{"formula": "Al3In4P5As2", "sg": "R3m", "case": "uniaxial [11-20] strain of +3%", "xc": "r2SCAN", "volume [Å³/atom]": 24}
{"formula": "MoReGaC", "sg": "P-3m1", "xc": "HISS", "density of states within about 0.2 eV of the Fermi level [states/eV per atom]": 0.507}
{"formula": "BiPt2N3", "sg": "P2_1", "xc": "PBEsol", "theoretical band gap [eV]": 0.0}
{"formula": "SnTiO4", "sg": "I-4m2", "xc": "MS0", "formation energy [eV/atom]": -2.5}
{"formula": "CoGe2", "sg": "P4_2/mnm", "xc": "PET-OMat-S (machine-learned potential)", "bulk modulus [GPa]": 111}
{"formula": "MoTiS4", "sg": "P-6m2", "case": "biaxially strained by +2% in the (0001) plane", "xc": "r²SCAN+D3(BJ)", "lattice constant a [Å]": 3.308, "lattice constant c [Å]": 12.05, "density [g/cm³]": 3.957, "mean distance to the nearest neighbour [Å]": 2.431, "shortest distance from Mo to its first shell of neighbours [Å]": 2.434, "longest distance from Mo to its first shell of neighbours [Å]": 2.434}
{"formula": "Al3Ga5As8", "sg": "R3m", "case": "uniaxial [11-20] strain of +1%", "xc": "GFN1-xTB (tight binding)", "energy relative to the unstrained cell [meV/atom]": 0.531, "uniaxial stress, positive in tension [GPa]": 0.741}
{"formula": "AuGdMg2", "sg": "I4/mmm", "xc": "HSE06", "formation energy [eV/atom]": -0.3}
{"formula": "BaP2O4H4", "sg": "Ccce", "case": "uniaxial [001] strain of -1%", "xc": "MS-B86bl", "hole mass (harmonic mean over directions) [m_e]": 1.550}
{"formula": "Cs2O", "sg": "R-3m", "xc": "r²SCAN+D3(BJ)", "volume [Å³/atom]": 33}
{"formula": "Cd2Pb6TeSSe6", "sg": "I4mm", "xc": "PBEsol", "density of states within about 0.4 eV of the Fermi level [states/eV per atom]": 0.096}
{"formula": "Zn5MnIr2", "sg": "I4/mmm", "xc": "PBEsol", "density of states within about 0.2 eV of the Fermi level [states/eV per atom]": 0.481, "spin polarisation near the Fermi level [%]": -36.35, "largest spin moment on one atom [μB]": 3.242}
{"formula": "Rh3Mn2Sb", "sg": "P-3m1", "xc": "mBEEF", "remark": "doubtful: it includes the strain energy of another functional's geometry", "formation energy [eV/atom]": -0.6}
{"formula": "NaKFrAs", "sg": "P-3m1", "xc": "N12-SX", "theoretical band gap [eV]": 0.2}
{"formula": "Al3AsSeS2", "sg": "Cm", "xc": "optB88-vdW", "remark": "without LO-TO splitting", "highest zone-center phonon [cm-1]": 447}
{"formula": "CdZnSeTe", "sg": "P3m1", "xc": "PBEsol", "remark": "doubtful: the k-mesh, or the interpolation on it, may be too coarse", "mean electronic relative permittivity": 8.462}
{"formula": "Sn2Ni2LaMg", "sg": "P-3m1", "xc": "MACE-MPA-0 (machine-learned potential)", "formation energy [eV/atom]": -0.5}
{"formula": "Hf5C4Se", "sg": "R-3m", "xc": "optB86b-vdW", "density of states within about 0.2 eV of the Fermi level [states/eV per atom]": 0.408}
{"formula": "CaSF", "sg": "C2/m", "xc": "HSE06", "electron effective mass [m_e]": 0.78}
{"formula": "Co4Pd4PtNi4", "sg": "I4/m", "xc": "PBEsol", "volume [Å³/atom]": 12}
{"formula": "IrCoGe2", "sg": "P2_1", "xc": "r2SCAN", "shortest distance from Co to its first shell of neighbours [Å]": 2.309, "longest distance from Co to its first shell of neighbours [Å]": 2.971}
{"formula": "InZnGeAs3", "sg": "Cm", "case": "biaxially strained by -3% in the (001) plane", "xc": "MACE-MPA-0 (machine-learned potential)", "energy relative to the unstrained cell [meV/atom]": 11.11, "mean in-plane stress, positive in tension [GPa]": -2.378}
{"formula": "SnCdPb2S4", "sg": "R-3m", "xc": "SevenNet-l3i5 (machine-learned potential)", "elastic constant C44 [GPa]": 28.82, "Poisson's ratio (Hill average)": 0.341, "longitudinal speed of sound in a polycrystal [km/s]": 3.648, "transverse speed of sound in a polycrystal [km/s]": 1.791, "elastic Debye temperature [K]": 205.0}
{"formula": "CsRbV2N4", "sg": "F-43m", "case": "-1.2% biaxial strain in the (001) plane", "xc": "HSE12", "theoretical band gap [eV]": 1.5}
{"formula": "V2ZnSe4", "sg": "C2/m", "case": "biaxially strained by +1.5% in the (001) plane, cell otherwise fixed", "xc": "PBEsol+DMFT", "largest lasting moment of a d shell in the paramagnet [μB]": 1.088, "largest instantaneous moment of a d shell [μB]": 2.104, "mass enhancement of the quasiparticles": 2.260}
{"formula": "Sc2Sb2STe5", "case": "2D sheet", "xc": "r2SCAN", "theoretical smallest direct gap [eV]": 1.179}
{"formula": "Cu2CoLa6Ba3", "sg": "P-31m", "xc": "PBEsol", "density of states within about 0.4 eV of the Fermi level [states/eV per atom]": 1.528}
{"formula": "SrBaSbCl", "sg": "R3m", "xc": "HSE06", "volume [Å³/atom]": 38}
{"formula": "ZnPt2Ge2", "sg": "P-3m1", "xc": "PBEsol", "density of states within about 0.2 eV of the Fermi level [states/eV per atom]": 0.435}
{"formula": "Sn3Se2Te", "sg": "P-3m1", "case": "initial space group P-3m1", "xc": "RPA@r²SCAN", "formation energy [eV/atom]": -0.4}
{"formula": "NaHF2", "sg": "R-3m", "xc": "SevenNet-0 (machine-learned potential)", "elastic constant C44 [GPa]": 6.47, "Poisson's ratio (Hill average)": 0.354, "longitudinal speed of sound in a polycrystal [km/s]": 4.787, "transverse speed of sound in a polycrystal [km/s]": 2.275, "elastic Debye temperature [K]": 329.9}
{"formula": "MoRb2OCl5", "sg": "I4mm", "xc": "PBEsol", "volume [Å³/atom]": 27}